DFT results

α-Al2O3 (R-3c, No. 167), defect pair of hafnium incorporated on the aluminum sublattice and zirconium incorporated on the aluminum sublattice, charge -1, spin 1/2, about C1 symmetry, nucleus: Al with 6 O at 1.82 to 1.99 Å, 3.23 Å from the atom with the most spin by r2SCAN on HSE06 geometries -> aluminum-27 nuclear quadrupole coupling eQV_zz/h -4.25 MHz, net spin within the atom's Voronoi cell 0.006 electrons
aluminum nitride AlN, zirconium incorporated on the aluminum sublattice, charge -1, spin 1, about C3v symmetry, nucleus: Al with 4 N at 1.86 to 1.93 Å, 2.84 Å from the atom with the most spin, mean of 3 alike by r2SCAN on HSE06 geometries -> aluminum-27 nuclear quadrupole coupling eQV_zz/h 1.33 MHz, net spin within the atom's Voronoi cell 0.072 electrons